First-principles data

Within DD-PBE0 on HSE06 geometries, a complex of a Cd atom occupying a Ga lattice site and a Zn atom occupying a Ga lattice site (Cd(Ga)–Zn(Ga)) in gallium nitride (charge -1, spin 1/2, about C1 symmetry, nucleus: Ga with 4 N at 1.92 to 1.95 Å, 3.54 Å from the atom with the most spin) is found to have a ⁶⁹Ga nuclear quadrupole coupling eQV_zz/h of -7.00 MHz and a net spin within the atom's Voronoi cell of -0.002 electrons.
A complex of an Al atom occupying a Ga lattice site and a Zn atom occupying a Ga lattice site (Al(Ga)–Zn(Ga)) in β-gallium oxide (charge 0, spin 1/2, on the Ga site with 4 O at a mean 1.84 Å and the Ga site with 6 O at a mean 2.00 Å, about C1 symmetry, nucleus: Ga with 4 O at 1.81 to 1.91 Å, 1.91 Å from the atom with the most spin) was studied in r²SCAN on HSE06 geometries, where its ⁶⁹Ga nuclear quadrupole coupling eQV_zz/h equals 25.5 MHz and its net spin within the atom's Voronoi cell equals -0.006 electrons.